DFT results

compound & space group & case & functional & result \\
\hline
L11 PtCu & R-3m & Ti incorporated on the Pt sublattice (Ti_Pt), on 1 of 16 sublattice sites & PBEsol & DOS within ~0.4 eV of EF 0.539 states/eV per atom \\
TaW4 & I4/m & (100) surface, 10.7 Å film & HSE06 & calculated bandgap energy 0.00 eV \\